{"formula": "W_In near the a-HfO2/a-In3GaZn2O8 interface", "case": "d = 0.7 Å from interface 2 into a-In3GaZn2O8, local coordination 6 × O", "xc": "DFT-HSE06", "remark": "one site in one model; one charge is only metastable; includes a wider rearrangement of the stack; not converged with the cell's size; includes rebonding", "Franck–Condon (vertical) transition level from charge +2 to +3, above Ev of a-In3GaZn2O8 [eV]": 1.09, "ionic relaxation energy in charge state +3 after a vertical transition from charge state +2 [eV]": 2.64, "ΔQ = (Σ mi ΔR_i²)^½ between charge states +3 and +2 [amu^½ Å]": 25.6}
{"formula": "Zn_Al near the a-Al2O3/a-In3GaZn2O8 interface", "case": "d = 1.3 Å from interface 1 into a-Al2O3, local coordination 4 × O", "xc": "DFT-HSE06", "remark": "one site in one model; a metastable level; the glass itself may hold the carrier; this method missed its lab check; includes rebonding", "Franck–Condon (vertical) transition level from charge 0 to -1, above Ev of a-In3GaZn2O8 [eV]": 2.22, "ionic relaxation energy in charge state -1 after a vertical transition from charge state 0 [eV]": 1.31, "Franck–Condon (vertical) transition level from charge -1 to 0, above Ev of a-In3GaZn2O8 [eV]": 0.15, "ionic relaxation energy in charge state 0 after a vertical transition from charge state -1 [eV]": 0.76, "ΔQ = (Σ mi ΔR_i²)^½ between charge states 0 and -1 [amu^½ Å]": 4.9}